Relaxed structures from a DFT study of interstitial Ni at the 30° Shockley partial in Ge (Fd-3m)

They can include metastable forms and reference structures, such as a clean host or a free molecule. Learned potentials proposed many of the starting structures, and made any amorphous part.

The defect in the perfect supercell (Ge576Ni), relaxed in r2SCAN:
577
Lattice="20.8635 -19.6703 0 20.8635 19.6703 0 0 0 16.0607" pbc="T T T"
Ge 20.865 -17.211 -0.001
Ge 23.182 -16.391 0
Ge 16.227 -13.933 0
Ge 23.182 -13.933 0
Ge 18.545 -13.113 0
Ge 25.5 -13.113 0
Ge 11.591 -10.654 0
Ge 18.545 -10.655 0
Ge 25.5 -10.655 0
Ge 13.909 -9.835 0
Ge 20.863 -9.835 0
Ge 27.818 -9.835 0
Ge 13.909 -7.376 0
Ge 20.863 -7.377 0
Ge 27.812 -7.376 0.004
Ge 9.273 -6.556 -0.001
Ge 16.227 -6.557 0
Ge 23.181 -6.557 0.001
Ge 30.126 -6.546 0.023
Ge 9.274 -4.098 -0.001
Ge 16.227 -4.098 0
Ge 23.181 -4.098 0
Ge 30.121 -4.088 0.012
Ge 37.117 -4.067 0.036
Ge 4.637 -3.278 -0.002
Ge 11.591 -3.278 -0.001
Ge 18.545 -3.279 0
Ge 25.499 -3.278 0.001
Ge 32.433 -3.263 0.009
Ge 4.637 -0.82 -0.001
Ge 11.591 -0.82 -0.001
Ge 18.546 -0.821 -0.001
Ge 25.499 -0.82 0.001
Ge 32.44 -0.809 0.012
Ge 0.001 0.001 0
Ge 6.954 0 -0.001
Ge 13.909 0 -0.001
Ge 20.863 -0.001 0
Ge 27.817 0.001 0.002
Ge 34.759 0.006 0.023
Ge 6.954 2.458 -0.001
Ge 13.909 2.458 -0.001
Ge 20.864 2.458 -0.001
Ge 27.818 2.459 0.001
Ge 34.77 2.464 0.004
Ge 9.272 3.278 0
Ge 16.228 3.278 -0.001
Ge 23.182 3.278 0
Ge 30.136 3.279 0.001
Ge 37.091 3.279 0
Ge 9.272 5.736 -0.001
Ge 16.228 5.736 -0.001
Ge 23.182 5.736 -0.001
Ge 30.136 5.738 0
Ge 11.591 6.556 0.001
Ge 18.546 6.556 -0.001
Ge 25.5 6.557 -0.001
Ge 32.454 6.558 0
Ge 25.501 9.015 -0.002
Ge 27.819 9.836 -0.001
Ge 13.888 12.259 0.035
Ge 27.819 12.294 -0.001
Ge 16.274 13.081 0.002
Ge 23.183 13.113 -0.001
Ge 23.183 15.572 -0.002
Ge 19.705 -16.391 2.007
Ge 19.704 -13.933 2.007
Ge 26.659 -13.933 2.007
Ge 15.068 -13.113 2.008
Ge 22.022 -13.113 2.007
Ge 15.068 -10.655 2.007
Ge 22.022 -10.655 2.007
Ge 28.978 -10.656 2.007
Ge 10.432 -9.834 2.007
Ge 17.386 -9.835 2.007
Ge 24.34 -9.835 2.008
Ge 10.432 -7.376 2.007
Ge 17.386 -7.377 2.007
Ge 24.337 -7.377 2.009
Ge 31.284 -7.378 2.025
Ge 12.75 -6.556 2.007
Ge 19.704 -6.557 2.007
Ge 26.654 -6.556 2.012
Ge 33.6 -6.563 2.026
Ge 5.797 -4.098 2.006
Ge 12.751 -4.098 2.007
Ge 19.704 -4.099 2.007
Ge 26.651 -4.097 2.013
Ge 33.619 -4.102 1.995
Ge 8.114 -3.278 2.006
Ge 15.068 -3.278 2.007
Ge 22.022 -3.279 2.008
Ge 28.965 -3.274 2.018
Ge 35.933 -3.264 2.026
Ge 1.161 -0.819 2.007
Ge 8.114 -0.82 2.007
Ge 15.068 -0.82 2.007
Ge 22.022 -0.82 2.008
Ge 28.971 -0.816 2.014
Ge 35.929 -0.809 2.025
Ge 3.478 0.001 2.007
Ge 10.432 0 2.007
Ge 17.386 -0.001 2.007
Ge 24.34 0 2.008
Ge 31.287 0.01 2.018
Ge 38.25 0 2.007
Ge 3.478 2.459 2.007
Ge 10.432 2.458 2.007
Ge 17.387 2.457 2.006
Ge 24.341 2.458 2.007
Ge 31.292 2.466 2.012
Ge 38.251 2.459 2.007
Ge 5.796 3.279 2.007
Ge 12.75 3.277 2.007
Ge 19.705 3.277 2.007
Ge 26.658 3.279 2.008
Ge 33.611 3.283 2.011
Ge 12.75 5.735 2.007
Ge 19.706 5.735 2.006
Ge 26.659 5.737 2.007
Ge 33.613 5.74 2.009
Ge 8.113 6.556 2.007
Ge 15.068 6.555 2.007
Ge 22.023 6.556 2.006
Ge 28.977 6.558 2.007
Ge 15.07 9.014 2.002
Ge 22.025 9.014 2.005
Ge 28.978 9.016 2.007
Ge 10.432 9.835 2.007
Ge 17.386 9.836 2.006
Ge 24.342 9.835 2.006
Ge 17.382 12.297 2.038
Ge 24.343 12.293 2.006
Ge 19.703 13.114 2.006
Ge 26.66 13.114 2.006
Ge 19.706 15.571 2.002
Ge 22.024 16.393 2.007
Ge 20.864 -17.211 4.015
Ge 23.182 -16.392 4.015
Ge 16.227 -13.933 4.015
Ge 23.182 -13.933 4.015
Ge 18.545 -13.113 4.015
Ge 25.499 -13.114 4.015
Ge 11.591 -10.653 4.015
Ge 18.545 -10.655 4.015
Ge 25.5 -10.655 4.015
Ge 13.909 -9.835 4.015
Ge 20.863 -9.835 4.015
Ge 27.817 -9.835 4.015
Ge 13.909 -7.376 4.014
Ge 20.862 -7.377 4.016
Ge 27.811 -7.377 4.021
Ge 9.274 -6.556 4.014
Ge 16.227 -6.557 4.015
Ge 23.179 -6.557 4.017
Ge 30.125 -6.555 4.027
Ge 9.274 -4.098 4.014
Ge 16.227 -4.098 4.015
Ge 23.178 -4.099 4.017
Ge 30.135 -4.096 4.019
Ge 37.09 -4.089 4.027
Ge 4.639 -3.278 4.014
Ge 11.592 -3.278 4.014
Ge 18.545 -3.279 4.015
Ge 25.494 -3.278 4.019
Ge 32.457 -3.28 4.007
Ge 4.638 -0.82 4.014
Ge 11.591 -0.82 4.015
Ge 18.546 -0.821 4.014
Ge 25.497 -0.819 4.017
Ge 32.452 -0.82 4.019
Ge 39.409 -0.819 4.015
Ge 0.001 0.001 4.015
Ge 6.955 0.001 4.015
Ge 13.909 -0.001 4.015
Ge 20.863 -0.001 4.015
Ge 27.814 0.003 4.02
Ge 34.767 0.01 4.027
Ge 6.955 2.459 4.015
Ge 13.91 2.457 4.015
Ge 20.864 2.457 4.014
Ge 27.817 2.461 4.017
Ge 34.77 2.466 4.02
Ge 9.273 3.278 4.015
Ge 16.228 3.276 4.014
Ge 23.182 3.278 4.015
Ge 30.133 3.284 4.019
Ge 37.09 3.279 4.015
Ge 9.273 5.737 4.015
Ge 16.229 5.734 4.013
Ge 23.183 5.736 4.014
Ge 30.135 5.741 4.017
Ge 11.591 6.556 4.015
Ge 18.547 6.554 4.014
Ge 25.5 6.557 4.015
Ge 32.453 6.56 4.016
Ge 11.591 9.015 4.015
Ge 18.549 9.013 4.012
Ge 25.501 9.015 4.014
Ge 13.909 9.834 4.011
Ge 20.866 9.834 4.013
Ge 27.819 9.836 4.014
Ge 13.9 12.292 4.027
Ge 20.867 12.292 4.012
Ge 27.819 12.294 4.014
Ge 16.213 13.124 4.032
Ge 23.184 13.113 4.013
Ge 23.185 15.572 4.013
Ge 18.547 16.393 4.01
Ge 19.704 -16.392 6.022
Ge 19.704 -13.933 6.023
Ge 26.659 -13.933 6.022
Ge 15.068 -13.113 6.023
Ge 22.022 -13.114 6.022
Ge 15.068 -10.655 6.022
Ge 22.022 -10.655 6.023
Ge 28.977 -10.655 6.023
Ge 10.432 -9.833 6.022
Ge 17.386 -9.835 6.023
Ge 24.34 -9.835 6.023
Ge 10.433 -7.375 6.022
Ge 17.385 -7.377 6.023
Ge 24.337 -7.377 6.025
Ge 31.291 -7.376 6.03
Ge 12.751 -6.556 6.022
Ge 19.703 -6.557 6.023
Ge 26.653 -6.556 6.027
Ge 33.608 -6.555 6.028
Ge 5.799 -4.098 6.02
Ge 12.751 -4.098 6.022
Ge 19.703 -4.099 6.023
Ge 26.657 -4.098 6.025
Ge 33.611 -4.097 6.019
Ge 8.116 -3.278 6.021
Ge 15.068 -3.279 6.022
Ge 22.02 -3.279 6.024
Ge 28.976 -3.277 6.026
Ge 35.929 -3.274 6.028
Ge 1.16 -0.82 6.022
Ge 8.115 -0.82 6.022
Ge 15.068 -0.821 6.022
Ge 22.021 -0.821 6.023
Ge 28.975 -0.818 6.026
Ge 35.93 -0.816 6.03
Ge 3.478 0 6.022
Ge 10.432 0 6.022
Ge 17.387 -0.002 6.022
Ge 24.338 0 6.024
Ge 31.293 0.001 6.026
Ge 38.249 0.001 6.023
Ge 3.478 2.459 6.022
Ge 10.432 2.458 6.022
Ge 17.388 2.455 6.021
Ge 24.34 2.458 6.023
Ge 31.294 2.46 6.024
Ge 38.25 2.459 6.023
Ge 5.796 3.279 6.022
Ge 12.75 3.278 6.022
Ge 19.705 3.277 6.022
Ge 26.657 3.28 6.024
Ge 33.611 3.284 6.027
Ge 12.751 5.736 6.022
Ge 19.706 5.735 6.021
Ge 26.659 5.738 6.022
Ge 33.612 5.741 6.025
Ge 8.114 6.557 6.022
Ge 15.07 6.554 6.019
Ge 22.024 6.555 6.021
Ge 28.976 6.56 6.024
Ge 15.07 9.012 6.016
Ge 22.025 9.014 6.02
Ge 28.978 9.017 6.022
Ge 10.431 9.836 6.023
Ge 17.388 9.834 6.018
Ge 24.343 9.835 6.021
Ge 17.388 12.292 6.025
Ge 24.343 12.293 6.021
Ge 19.707 13.113 6.018
Ge 26.661 13.114 6.021
Ge 19.709 15.572 6.016
Ge 22.026 16.392 6.019
Ge 20.864 -17.212 8.03
Ge 23.182 -16.392 8.03
Ge 16.227 -13.933 8.03
Ge 23.182 -13.933 8.03
Ge 18.545 -13.113 8.03
Ge 25.499 -13.113 8.03
Ge 11.591 -10.652 8.031
Ge 18.545 -10.655 8.03
Ge 25.499 -10.655 8.03
Ge 13.909 -9.834 8.03
Ge 20.863 -9.835 8.03
Ge 27.817 -9.835 8.03
Ge 13.909 -7.376 8.03
Ge 20.861 -7.377 8.031
Ge 27.814 -7.376 8.033
Ge 9.275 -6.556 8.029
Ge 16.227 -6.557 8.03
Ge 23.178 -6.557 8.032
Ge 30.132 -6.556 8.037
Ge 9.275 -4.098 8.029
Ge 16.227 -4.098 8.03
Ge 23.18 -4.098 8.031
Ge 30.134 -4.097 8.034
Ge 37.096 -4.099 8.023
Ge 4.641 -3.278 8.027
Ge 11.592 -3.278 8.03
Ge 18.544 -3.279 8.031
Ge 25.498 -3.278 8.031
Ge 32.452 -3.277 8.027
Ge 4.637 -0.82 8.029
Ge 11.591 -0.82 8.03
Ge 18.545 -0.822 8.03
Ge 25.498 -0.82 8.031
Ge 32.453 -0.818 8.034
Ge 39.41 -0.82 8.029
Ge 0.001 0 8.029
Ge 6.955 0 8.03
Ge 13.909 0 8.03
Ge 20.863 -0.002 8.03
Ge 27.816 0.002 8.032
Ge 34.77 0.004 8.036
Ge 6.955 2.459 8.03
Ge 13.91 2.458 8.03
Ge 20.865 2.456 8.029
Ge 27.817 2.46 8.031
Ge 34.771 2.462 8.033
Ge 9.273 3.278 8.03
Ge 16.229 3.274 8.027
Ge 23.182 3.277 8.03
Ge 30.135 3.28 8.031
Ge 37.09 3.279 8.03
Ge 9.273 5.737 8.03
Ge 16.23 5.732 8.025
Ge 23.183 5.735 8.028
Ge 30.136 5.739 8.03
Ge 11.591 6.556 8.03
Ge 18.547 6.555 8.028
Ge 25.5 6.557 8.03
Ge 32.453 6.56 8.032
Ge 11.592 9.015 8.029
Ge 18.548 9.015 8.026
Ge 25.502 9.015 8.028
Ge 13.911 9.831 8.022
Ge 20.866 9.834 8.026
Ge 27.82 9.836 8.03
Ge 13.912 12.29 8.023
Ge 20.865 12.292 8.026
Ge 27.821 12.294 8.028
Ge 16.23 13.112 8.033
Ge 23.184 13.113 8.028
Ge 23.188 15.572 8.025
Ge 18.55 16.391 8.022
Ge 19.704 -16.392 10.037
Ge 19.704 -13.933 10.038
Ge 26.659 -13.933 10.038
Ge 15.068 -13.112 10.038
Ge 22.022 -13.114 10.038
Ge 15.068 -10.654 10.038
Ge 22.022 -10.655 10.038
Ge 28.977 -10.655 10.037
Ge 10.432 -9.834 10.038
Ge 17.386 -9.835 10.038
Ge 24.339 -9.835 10.038
Ge 10.432 -7.375 10.038
Ge 17.386 -7.377 10.038
Ge 24.338 -7.377 10.039
Ge 31.294 -7.377 10.042
Ge 12.75 -6.556 10.038
Ge 19.703 -6.557 10.039
Ge 26.655 -6.556 10.04
Ge 33.615 -6.566 10.025
Ge 5.799 -4.098 10.036
Ge 12.75 -4.098 10.038
Ge 19.704 -4.099 10.038
Ge 26.657 -4.098 10.039
Ge 33.628 -4.108 10.021
Ge 8.116 -3.278 10.037
Ge 15.068 -3.278 10.038
Ge 22.022 -3.279 10.039
Ge 28.974 -3.277 10.041
Ge 35.941 -3.276 10.025
Ge 1.16 -0.82 10.037
Ge 8.114 -0.819 10.037
Ge 15.068 -0.82 10.038
Ge 22.022 -0.82 10.038
Ge 28.975 -0.818 10.039
Ge 35.932 -0.818 10.041
Ge 3.478 0.001 10.037
Ge 10.432 0 10.037
Ge 17.386 -0.002 10.037
Ge 24.34 0 10.039
Ge 31.292 0.002 10.04
Ge 38.25 0.001 10.037
Ge 3.478 2.459 10.037
Ge 10.432 2.458 10.037
Ge 17.387 2.456 10.036
Ge 24.341 2.458 10.038
Ge 31.294 2.461 10.039
Ge 38.25 2.459 10.037
Ge 5.796 3.279 10.037
Ge 12.75 3.278 10.037
Ge 19.706 3.275 10.035
Ge 26.658 3.279 10.039
Ge 33.612 3.282 10.039
Ge 12.75 5.737 10.037
Ge 19.707 5.732 10.033
Ge 26.659 5.737 10.038
Ge 33.613 5.74 10.038
Ge 15.071 6.55 10.032
Ge 8.114 6.556 10.037
Ge 22.024 6.554 10.035
Ge 28.977 6.558 10.038
Ge 15.074 9.006 10.025
Ge 22.027 9.012 10.032
Ge 28.978 9.016 10.037
Ge 10.431 9.835 10.037
Ge 17.389 9.835 10.033
Ge 24.344 9.835 10.035
Ge 17.384 12.295 10.045
Ge 24.347 12.293 10.033
Ge 19.705 13.111 10.033
Ge 26.663 13.114 10.035
Ge 19.716 15.57 10.025
Ge 22.03 16.392 10.032
Ge 20.864 -17.211 12.045
Ge 23.182 -16.392 12.045
Ge 16.227 -13.932 12.045
Ge 23.182 -13.933 12.045
Ge 18.545 -13.113 12.045
Ge 25.499 -13.114 12.045
Ge 11.591 -10.654 12.046
Ge 18.546 -10.655 12.045
Ge 25.499 -10.655 12.045
Ge 13.909 -9.835 12.046
Ge 20.863 -9.835 12.046
Ge 27.817 -9.836 12.045
Ge 13.909 -7.376 12.045
Ge 20.863 -7.377 12.046
Ge 27.817 -7.378 12.046
Ge 9.273 -6.556 12.045
Ge 16.227 -6.557 12.046
Ge 23.18 -6.557 12.046
Ge 9.274 -4.098 12.045
Ge 16.227 -4.098 12.045
Ge 23.181 -4.099 12.046
Ge 30.138 -4.098 12.046
Ge 37.105 -4.091 12.025
Ge 4.64 -3.278 12.043
Ge 11.591 -3.278 12.045
Ge 18.545 -3.279 12.046
Ge 25.498 -3.278 12.046
Ge 32.46 -3.282 12.015
Ge 4.637 -0.819 12.045
Ge 11.591 -0.82 12.045
Ge 18.545 -0.821 12.045
Ge 25.499 -0.82 12.046
Ge 32.455 -0.821 12.046
Ge 39.409 -0.819 12.045
Ge 0 0.001 12.045
Ge 6.955 0 12.045
Ge 13.909 0 12.045
Ge 20.863 0 12.046
Ge 27.816 0.001 12.047
Ge 34.771 0.001 12.05
Ge 6.955 2.459 12.045
Ge 13.909 2.458 12.045
Ge 20.864 2.458 12.045
Ge 27.817 2.459 12.046
Ge 34.773 2.461 12.045
Ge 9.273 3.278 12.045
Ge 16.228 3.275 12.043
Ge 23.182 3.278 12.045
Ge 30.135 3.28 12.046
Ge 37.091 3.28 12.045
Ge 9.273 5.736 12.045
Ge 16.23 5.732 12.041
Ge 23.182 5.736 12.044
Ge 30.136 5.738 12.046
Ge 18.549 6.55 12.04
Ge 11.59 6.557 12.045
Ge 25.5 6.557 12.045
Ge 32.454 6.558 12.046
Ge 11.591 9.015 12.045
Ge 18.554 9.006 12.034
Ge 25.501 9.015 12.044
Ge 13.912 9.824 12.027
Ge 20.869 9.831 12.039
Ge 27.819 9.836 12.045
Ge 13.907 12.279 12.025
Ge 20.876 12.289 12.034
Ge 27.819 12.294 12.044
Ge 23.19 13.113 12.04
Ge 23.187 15.572 12.04
Ge 18.557 16.393 12.027
Ge 30.135 -6.556 12.05
Ge 16.221 13.118 12.057
Ge 33.586 -6.589 14.016
Ge 35.954 -3.242 14.016
Ge 15.07 6.552 14.048
Ge 15.082 9.01 14.029
Ge 17.401 9.824 14.04
Ge 17.408 12.278 14.043
Ge 19.72 13.104 14.04
Ge 19.715 15.561 14.029
Ge 22.028 16.392 14.048
Ge 19.705 -16.391 14.053
Ge 19.705 -13.932 14.053
Ge 26.658 -13.934 14.053
Ge 15.068 -13.113 14.053
Ge 22.023 -13.113 14.053
Ge 15.068 -10.655 14.053
Ge 22.023 -10.655 14.053
Ge 28.976 -10.656 14.052
Ge 10.432 -9.834 14.053
Ge 17.386 -9.835 14.053
Ge 24.341 -9.835 14.053
Ge 10.432 -7.376 14.053
Ge 17.386 -7.377 14.053
Ge 24.34 -7.377 14.054
Ge 31.27 -7.373 14.075
Ge 12.75 -6.556 14.053
Ge 19.704 -6.557 14.053
Ge 26.658 -6.557 14.054
Ge 5.797 -4.098 14.052
Ge 12.75 -4.098 14.053
Ge 19.704 -4.099 14.053
Ge 26.658 -4.098 14.053
Ge 33.568 -4.066 14.05
Ge 8.114 -3.278 14.053
Ge 15.068 -3.278 14.053
Ge 22.022 -3.279 14.054
Ge 28.976 -3.277 14.054
Ge 1.159 -0.82 14.052
Ge 8.114 -0.819 14.053
Ge 15.068 -0.82 14.053
Ge 22.022 -0.82 14.053
Ge 28.976 -0.819 14.055
Ge 35.919 -0.797 14.075
Ge 3.477 0 14.052
Ge 10.432 0 14.053
Ge 17.386 -0.001 14.053
Ge 24.34 0 14.054
Ge 31.294 0.001 14.054
Ge 38.248 0 14.054
Ge 3.477 2.458 14.053
Ge 10.432 2.458 14.053
Ge 17.387 2.458 14.052
Ge 24.341 2.458 14.053
Ge 31.295 2.459 14.053
Ge 38.251 2.46 14.052
Ge 5.795 3.278 14.053
Ge 12.75 3.278 14.053
Ge 19.705 3.278 14.053
Ge 26.658 3.279 14.054
Ge 33.613 3.279 14.054
Ge 12.75 5.737 14.053
Ge 19.705 5.736 14.052
Ge 26.659 5.737 14.053
Ge 33.613 5.738 14.054
Ge 8.113 6.556 14.053
Ge 22.023 6.556 14.052
Ge 28.977 6.558 14.053
Ge 22.024 9.014 14.05
Ge 28.978 9.016 14.052
Ge 10.431 9.836 14.055
Ge 24.342 9.835 14.052
Ge 24.342 12.294 14.052
Ge 26.66 13.114 14.052
Ni 35.357 -5.331 15.049
Ge 13.922 9.814 16.037
Ge 18.57 16.388 16.037
Ge 39.41 -0.822 16.058
Ge 11.593 9.015 16.058
Ge 18.547 9.015 16.059
Ge 20.865 9.834 16.058
Ge 20.865 12.292 16.059
